Calculated properties

Q: What does PBEsol give for CdMgO₅Zn₃ (Imm2)?
A: The mean atomic volume is 12.6 Å3/atom.